Li2PbIrO6 (space group R3) | r²SCAN | splitting between the top valence band and the next same-spin band: 0.11 eV
Ag2ReBr6 (space group R-3) | r2SCAN+rVV10 | splitting between the top valence band and the next same-spin band: 0.04 eV